Calculated properties

Sc2Ni5B4 [C2] by r2SCAN => bare conduction-electron plasma energy E_p 3.14 eV, lowest principal unscreened plasma frequency 1.93 eV, lowest plasmon energy 19.06 eV, −ε′/ε″ (633 nm) 0.10, solar absorptance at zero transmittance 42 %, T_lum (film thickness 10 nm) 27 %
SrAg2Al2 [I4/mmm] by r2SCAN => bare conduction-electron plasma energy E_p 6.14 eV, lowest principal unscreened plasma frequency 4.87 eV, lowest plasmon energy 8.88 eV, −ε′/ε″ (633 nm) 0.99, solar absorptance at zero transmittance 29 %, T_lum (film thickness 10 nm) 33 %
Ba3Zn4Ga2 [C2/m] by r2SCAN => bare conduction-electron plasma energy E_p 3.11 eV, lowest principal unscreened plasma frequency 1.79 eV, lowest plasmon energy 9.55 eV, −ε′/ε″ (633 nm) 0.91, solar absorptance at zero transmittance 41 %, T_lum (film thickness 10 nm) 53 %
RhCuZn2 [P4/mmm] by r2SCAN => bare conduction-electron plasma energy E_p 5.12 eV, lowest principal unscreened plasma frequency 4.74 eV, lowest plasmon energy 13.82 eV, solar absorptance at zero transmittance 42 %, T_lum (film thickness 10 nm) 26 %, hyperbolic bandwidth 0.00 eV
PrNi2In [Pmma] by r2SCAN => bare conduction-electron plasma energy E_p 3.67 eV, lowest principal unscreened plasma frequency 3.18 eV, lowest plasmon energy 12.39 eV, −ε′/ε″ (633 nm) 0.11, solar absorptance at zero transmittance 39 %, T_lum (film thickness 10 nm) 24 %
Ca5Ni15B4 [P63/mmc] by r2SCAN => bare conduction-electron plasma energy E_p 2.19 eV, lowest principal unscreened plasma frequency 2.02 eV, lowest plasmon energy 9.47 eV, −ε′/ε″ (633 nm) 0.29, solar absorptance at zero transmittance 40 %, T_lum (film thickness 10 nm) 27 %
NiCuZnGa [F-43m] by r2SCAN => bare conduction-electron plasma energy E_p 8.11 eV, lowest plasmon energy 14.38 eV, −ε′/ε″ (633 nm) 0.50, solar absorptance at zero transmittance 31 %, T_lum (film thickness 10 nm) 49 %, mean imaginary dielectric constant ε₂ due to interband transitions at wavelengths of 800 to 2500 nm 3.0
Y4PtAsSe2 [P2/m] by r2SCAN => bare conduction-electron plasma energy E_p 2.72 eV, lowest principal unscreened plasma frequency 2.29 eV, lowest plasmon energy 15.50 eV, solar absorptance at zero transmittance 61 %, T_lum (film thickness 10 nm) 59 %, hyperbolic bandwidth 0.00 eV
Ni3RhZn4 [Pmmm] by r2SCAN => bare conduction-electron plasma energy E_p 4.95 eV, lowest principal unscreened plasma frequency 4.65 eV, lowest plasmon energy 13.36 eV, −ε′/ε″ (633 nm) 0.39, solar absorptance at zero transmittance 39 %, T_lum (film thickness 10 nm) 28 %
LaPt2Zn9 [I41/amd] by r2SCAN => bare conduction-electron plasma energy E_p 3.12 eV, lowest principal unscreened plasma frequency 3.01 eV, lowest plasmon energy 12.78 eV, −ε′/ε″ (633 nm) 0.39, solar absorptance at zero transmittance 34 %, T_lum (film thickness 10 nm) 23 %
HfMoSn4 [I4/mcm] by r2SCAN => bare conduction-electron plasma energy E_p 2.65 eV, lowest plasmon energy 15.42 eV, solar absorptance at zero transmittance 44 %, T_lum (film thickness 10 nm) 18 %, hyperbolic bandwidth 0.00 eV, mean imaginary dielectric constant ε₂ due to interband transitions at wavelengths of 800 to 2500 nm 32
Ti3Ni3Rh [P63/m] by r2SCAN => bare conduction-electron plasma energy E_p 2.43 eV, lowest principal unscreened plasma frequency 2.06 eV, lowest plasmon energy 11.53 eV, solar absorptance at zero transmittance 42 %, T_lum (film thickness 10 nm) 14 %, hyperbolic bandwidth 0.00 eV
Ti2MoSi6 [C222] by r2SCAN => bare conduction-electron plasma energy E_p 3.67 eV, lowest principal unscreened plasma frequency 3.51 eV, lowest plasmon energy 20.17 eV, solar absorptance at zero transmittance 50 %, T_lum (film thickness 10 nm) 21 %, hyperbolic bandwidth 0.00 eV
LaMg6Cu2 [P4/mmm] by r2SCAN => bare conduction-electron plasma energy E_p 5.56 eV, lowest principal unscreened plasma frequency 4.64 eV, lowest plasmon energy 11.12 eV, −ε′/ε″ (633 nm) 1.0, solar absorptance at zero transmittance 22 %, T_lum (film thickness 10 nm) 23 %
Sr2ZrTaO6 [C2/m] by r2SCAN => bare conduction-electron plasma energy E_p 3.52 eV, lowest principal unscreened plasma frequency 3.39 eV, lowest plasmon energy 1.69 eV, above-plasmon transparency window width 3.56 eV, solar absorptance at zero transmittance 58 %, T_lum (film thickness 10 nm) 95 %
CaY4In5 [P4/mmm] by r2SCAN => bare conduction-electron plasma energy E_p 3.63 eV, lowest principal unscreened plasma frequency 3.04 eV, lowest plasmon energy 12.26 eV, −ε′/ε″ (633 nm) 0.16, solar absorptance at zero transmittance 39 %, T_lum (film thickness 10 nm) 19 %